Calculated properties

[r2SCAN+rVV10] rock salt CdO, on the lattice of CaO: electronic DOS in a window of about ±0.2 eV centered on the Fermi energy = 0.107 states/eV per atom
[DFT (r2SCAN)] PtPd6Cu in Fm-3m: electronic DOS in a window of about ±0.2 eV centered on the Fermi energy = 1.419 states/eV per atom
[DFT (PBEsol)] TaRh2 in Cmmm, +1.6% biaxial strain in the (001) plane, other dimensions held: electronic DOS in a window of about ±0.2 eV centered on the Fermi energy = 0.487 states/eV per atom, E_strain = 13.58 meV atom⁻¹, average in-plane stress (tensile positive) = 8.960 GPa
[DFT (r2SCAN)] NiAuIn2 in P-3m1: electronic DOS in a window of about ±0.2 eV centered on the Fermi energy = 0.402 states/eV per atom, mean carrier speed at the Fermi energy = 8.940 10⁵ m/s
[DFT (r2SCAN)] BaCdCuAs2 in I-4m2: electronic DOS in a window of about ±0.2 eV centered on the Fermi energy = 0.436 states/eV per atom, Drude plasma energy ħω_p averaged over directions = 3.466 eV, in-plane Drude plasma frequency = 3.387 eV, ωp ∥ c = 3.617 eV, direction-averaged ρλ = 21.46 10⁻¹⁶ Ω m², ρλ figure of merit for basal-plane transport = 21.48 10⁻¹⁶ Ω m²
[DFT (r2SCAN)] In4GeS3 in I4/mmm, -1% uniaxial strain along [100]: electronic DOS in a window of about ±0.2 eV centered on the Fermi energy = 0.249 states/eV per atom, E_strain = 0.526 meV atom⁻¹, uniaxial stress (tension positive) = -0.879 GPa
[r2SCAN+SOC] InGa4As2Sb3 in R3m, -0.75% uniaxial strain along [0001]: electronic DOS in a window of about ±0.2 eV centered on the Fermi energy = 0.017 states/eV per atom
[rVV10] AgGeSeS2 in C2/m, +3% biaxial strain in the (001) plane, other dimensions held: electronic DOS in a window of about ±0.2 eV centered on the Fermi energy = 0.603 states/eV per atom, E_strain = 9.722 meV atom⁻¹, average in-plane stress (tensile positive) = 2.020 GPa
[DFT (LDA)] Ca2CoZnO2Se2 in P3m1 (remark: not the ground state): electronic DOS in a window of about ±0.2 eV centered on the Fermi energy = 0.383 states/eV per atom, spin polarisation near the Fermi level = -68.67 %, highest spin moment of any atom = 2.161 μB
[DFT (PBEsol)] TiNiPd2 in P4/mmm, at 6 GPa: electronic DOS in a window of about ±0.2 eV centered on the Fermi energy = 0.463 states/eV per atom, mean carrier speed at the Fermi energy = 2.197 10⁵ m/s
[DFT (PBEsol)] TiWZn4 in P4/mmm: electronic DOS in a window of about ±0.2 eV centered on the Fermi energy = 0.436 states/eV per atom, Drude plasma energy ħω_p averaged over directions = 4.473 eV, in-plane Drude plasma frequency = 5.119 eV, ωp ∥ c = 2.758 eV, direction-averaged ρλ = 14.51 10⁻¹⁶ Ω m², ρλ figure of merit for basal-plane transport = 11.89 10⁻¹⁶ Ω m²
[DFT (r2SCAN)] PtIr3Ge2Si2 in Amm2: electronic DOS in a window of about ±0.2 eV centered on the Fermi energy = 0.490 states/eV per atom
[DFT (PBEsol)] PdAgN2 in P63/mmc: electronic DOS in a window of about ±0.2 eV centered on the Fermi energy = 0.810 states/eV per atom, isotropic shear modulus μ (Hill approximation) = 43.86 GPa, Young's modulus (Voigt–Reuss–Hill average) = 121.6 GPa, elastic stiffness coefficient c11 = 215.3 GPa, elastic stiffness coefficient c12 = 136.4 GPa, elastic stiffness coefficient c13 = 134.7 GPa
[DFT (PBEsol)] GaAs in P63/mmc: electronic DOS in a window of about ±0.2 eV centered on the Fermi energy = 0.426 states/eV per atom
[DFT (LDA)] InSn in P4/mmm: electronic DOS in a window of about ±0.2 eV centered on the Fermi energy = 0.506 states/eV per atom, mean carrier speed at the Fermi energy = 11.12 10⁵ m/s
[DFT (PBEsol)] Sc2CuAuC in P4/mmm, at 4 GPa: electronic DOS in a window of about ±0.2 eV centered on the Fermi energy = 0.535 states/eV per atom
[DFT (LDA)] Pd3TeS3Se2 in P3m1: electronic DOS in a window of about ±0.2 eV centered on the Fermi energy = 0.412 states/eV per atom
[DFT (r2SCAN)] SrMgCu2Ag2 in P-3m1: electronic DOS in a window of about ±0.2 eV centered on the Fermi energy = 0.388 states/eV per atom
[DFT (r2SCAN)] NbCo2Cu in Fm-3m, +1.5% biaxial strain in the (001) plane: electronic DOS in a window of about ±0.2 eV centered on the Fermi energy = 0.345 states/eV per atom, mean carrier speed at the Fermi energy = 3.411 10⁵ m/s, E_strain = 2.785 meV atom⁻¹, average in-plane stress (tensile positive) = 2.719 GPa
[DFT (PBEsol)] Pt5Ga in C2/m: electronic DOS in a window of about ±0.2 eV centered on the Fermi energy = 0.893 states/eV per atom, isotropic shear modulus μ (Hill approximation) = 62.36 GPa, Young's modulus (Voigt–Reuss–Hill average) = 173.0 GPa, Poisson's ratio (Hill) = 0.387, longitudinal acoustic velocity (polycrystalline average) = 4.173 km/s, aggregate shear-wave velocity VS = 1.790 km/s
[HSEsol+SOC] ScAgZn2 in Fm-3m: electronic DOS in a window of about ±0.2 eV centered on the Fermi energy = 0.316 states/eV per atom, mean carrier speed at the Fermi energy = 7.003 10⁵ m/s
[TM] GaZn2Ge in R3m: electronic DOS in a window of about ±0.2 eV centered on the Fermi energy = 0.374 states/eV per atom, mean carrier speed at the Fermi energy = 11.10 10⁵ m/s
[DFT (PBEsol)] HfAu2Zn in P4/mmm: electronic DOS in a window of about ±0.2 eV centered on the Fermi energy = 0.603 states/eV per atom, mean carrier speed at the Fermi energy = 6.177 10⁵ m/s, Drude plasma energy ħω_p averaged over directions = 6.614 eV, in-plane Drude plasma frequency = 7.152 eV, direction-averaged ρλ = 8.506 10⁻¹⁶ Ω m², ρλ figure of merit for basal-plane transport = 7.024 10⁻¹⁶ Ω m²
[hybrid DFT (HSE06)] MnAu5 in P-62m: electronic DOS in a window of about ±0.2 eV centered on the Fermi energy = 0.263 states/eV per atom, spin polarisation near the Fermi level = -12.07 %, highest spin moment of any atom = 4.616 μB
[DFT (LDA)] Nb2AuB2 in Cmmm: electronic DOS in a window of about ±0.2 eV centered on the Fermi energy = 0.374 states/eV per atom
[DFT (r2SCAN)] Ni7Zn in Fm-3m: electronic DOS in a window of about ±0.2 eV centered on the Fermi energy = 0.968 states/eV per atom, spin polarisation near the Fermi level = -65.87 %, highest spin moment of any atom = 0.792 μB
[DFT (PBEsol)] TaTiSi in I4/mmm: electronic DOS in a window of about ±0.2 eV centered on the Fermi energy = 0.599 states/eV per atom, isotropic shear modulus μ (Hill approximation) = 90.15 GPa, Young's modulus (Voigt–Reuss–Hill average) = 232.9 GPa, elastic stiffness coefficient c11 = 250.0 GPa, elastic stiffness coefficient c12 = 171.6 GPa, elastic stiffness coefficient c13 = 119.3 GPa
[hybrid DFT (HSE06)] TaNb4Mo in Cmmm, -2% uniaxial strain along [100]: electronic DOS in a window of about ±0.2 eV centered on the Fermi energy = 0.978 states/eV per atom, E_strain = 4.435 meV atom⁻¹, uniaxial stress (tension positive) = -3.220 GPa
[OFR2] NiCu3Ag2 in P-3m1: electronic DOS in a window of about ±0.2 eV centered on the Fermi energy = 0.464 states/eV per atom
[DFT (LDA)] MnAuF6 in R-3: electronic DOS in a window of about ±0.2 eV centered on the Fermi energy = 0.658 states/eV per atom, spin polarisation near the Fermi level = 94.04 %, highest spin moment of any atom = 2.588 μB
[DFT (PBEsol)] BaPdAlIn in R3m: electronic DOS in a window of about ±0.2 eV centered on the Fermi energy = 0.734 states/eV per atom, mean carrier speed at the Fermi energy = 3.963 10⁵ m/s
[DFT (r2SCAN)] AuCu2SiS4 in I-42m: electronic DOS in a window of about ±0.2 eV centered on the Fermi energy = 0.663 states/eV per atom